DFT results

- OH⁻-mediated Zr–O bond scission in the ZrO$_{2}$ model cluster Zr(OH)$_{2}$F-OZr(OH)$_{3}$ in water, 3 extra explicit H2O, [etchant] = 1 M, hydrolysis pathway: ωB97M-V/C-PCM//B3LYP-D4 (remark: this method missed its lab check; the metal has fewer neighbors than in many solids, so may react far more easily than its film; the metal may hold too few waters; ωB97M-V's barriers on metals are below measured ones; forms with a further bridge, which can be much lower, were left out) Gibbs energy of activation at 25 °C taken as the largest increase from the reactants or any preceding minimum 63.0 kJ/mol, log10 of the per-bond transition state theory rate in s⁻¹ at 25 °C in 1 M etchant 1.8
- one Hf atom filling a single Sc vacancy 4.9 Å beneath the Al/Sc-terminated (111) facet of Al$_{3}$Sc: RPBE on rescaled rev-vdW-DF2 geometries (remark: the same calculation in rev-vdW-DF2 missed its lab check on pure metals) substitution energy of Hf for Sc relative to bulk Hf and bulk Sc 0.11 eV
- tetragonal (P42/nmc) HfO2 with Gd on 6.25% of the cation sites, Ti on 3.12% of the cation sites and compensating vacancies on 1.56% of the O sites, stress-free, one quasi-random Hf29Gd2TiO63 cell: r²SCAN+rVV10 (remark: not checked against measurements) average high-frequency dielectric constant ε$_{∞}$ 4.75
- t-phase (P42/nmc) HfO$_{2}$ with La and Ti dopants on 12.5% and 6.25% of the cation sites and compensating vacancies on 3.12% of the O sublattice, fully relaxed, single Hf$_{26}$La$_{4}$Ti$_{2}$O$_{62}$ SQS: r²SCAN+rVV10 (remark: this method missed its lab check; the tetragonal cell is distorted, and is tetragonal only on average) mean static relative permittivity at constant strain 30.4, lowest principal low-frequency permittivity at constant strain, electronic plus ionic 24.0, second-largest principal static permittivity at constant strain 26.0, highest principal component of the static clamped-strain permittivity 41.1
- reduced-density amorphous InGaZnO$_{4}$ (ρ = 5.24 g cm⁻³), O atom (bonded to 2 In, 1 Ga and 1 Zn; 2.92 Å from the defect) at an O vacancy holding two H (charge 0; as two H on metals; the missing O was bonded to 2 Ga and 1 Zn; nearest metals Ga at 1.9 Å, Zn at 2.1 Å, Ga at 2.2 Å, In at 3.4 Å and Ga at 3.7 Å): HSE06 on r²SCAN geometries (remark: such values missed their lab check; a learned potential made the glass) electric quadrupole coupling constant C_Q of the O-17 nucleus 2.40 MHz
- amorphous SiO$_{2}$ with 4.1 OH per 100 Å² of surface, reaction O-H* + Ru(dmpd)2 → O-Ru(dmpd)* + Hdmpd (Ru(dmpd)2 = bis(2,4-dimethylpentadienyl)ruthenium) at a full inhibitor layer of bis(dimethylamino)dimethylsilane (bound by SiMe2(NMe2)2 + H* → SiC4H12N* + C2H7N; 2.1 per nm²), less one molecule per cell,, 1.45 nm² slab cell, gas phase at 10 Pa: transition-state theory on r²SCAN+rVV10 (remark: not checked against measurements; one patch of a glass that a learned potential made; the reference layer relaxed to a lower form; the slab has a lower form; with estimated vibrations) lg(k$_{des}$/s⁻¹) for gaseous product desorption, T = 250 °C 6.1, log10 of the reactive sticking coefficient at 250 °C -10.4
- amorphous TiO$_{2}$ with 4.1 OH per 100 Å² of surface, reaction O-[C3H9Si]* + MoO2Cl2 → O-MoOCl2(O[C3H9Si])* at a full inhibitor layer of (dimethylamino)trimethylsilane (bound by SiMe3(NMe2) + H* → SiC3H9* + C2H7N; 3.4 per nm²), less one molecule per cell,, 1.46 nm² slab cell, gas phase at 10 Pa: transition-state theory on r²SCAN+rVV10 (remark: not checked against measurements; one patch of a glass that a learned potential made; with estimated vibrations) lg(A/s⁻¹) for the forward reaction of the adsorbed reactant, T = 400 °C 13.2, log10 of the rate constant from the adsorbed state in s⁻¹ at 400 °C 1.1
- binding of HO$_{2}$⁻ to [Pb(HO$_{2}$)(H$_{2}$O$_{2}$)(OH)(H$_{2}$O)] in water to give [Pb(HO$_{2}$)$_{3}$(H$_{2}$O)]⁻ and H$_{2}$O, ligand, in any protonation state: peroxide: ωB97M-V/SMD//B3LYP-D4 with 12 explicit outer waters (remark: this method missed its lab check; the method's mean absolute error on like measurements is 1.8 log units) log10 of the stability constant at 25 °C 1.2, standard Gibbs free energy of reaction at 25 °C -6.9 kJ/mol
- clean TiN(100), O atom (bonded to C, and to Ti of the surface; accepting an H bond from O) of intact adsorbed acetylacetone (enol), coverage = 0.86/nm2: PBEsol ΔSCF on r²SCAN+rVV10 geometries (remark: not checked against measurements) core-level O 1s binding-energy shift (relative to O bonded to C in gaseous Hacac, after adding the adsorbate-free surface's work function) -3.01 eV
- pristine Ru(0001), band of the in-plane vibration of H bonded to three Ru (2 modes per cell) at the reacting site before the step Br* + H* → HBr (earlier: HBr dissociates at a bond to H), simulation cell of 1.0 nm²: rev-vdW-DF2 (remark: not checked against measurements) integrated IR absorption intensity per cell, polarised along the surface normal 0.0 km/mol
- the reaction O2* → 2 O* on Rh(111) precovered with 1.3 acac per nm², 1.57 nm² cell, acac: acetylacetonate: r²SCAN+rVV10//rev-vdW-DF2 (remark: not checked against measurements; the slab's lower magnetic state isn't used) reaction energy relative to isolated adsorbed species, without coadsorbate interactions -2.82 eV
- 3C-silicon carbide, interstitial H atom, 3C polytype, charge 0, spin 1/2, about Cs symmetry, nucleus: C with 4 Si at 1.87 to 1.89 Å, 4.42 Å from the atom with the most spin, mean of 3 alike: DFT-HSE06 (remark: this charge is never the stable one; the cell is far too small for this state) principal ¹³C hyperfine coupling constant of smallest magnitude 30.8 MHz, intermediate-magnitude principal value of the ¹³C hyperfine tensor 30.9 MHz, largest-magnitude principal value of the ¹³C hyperfine tensor 31.7 MHz, part of the ¹³C hyperfine constant a$_{iso}$ due to core-electron spin polarization 0.60 MHz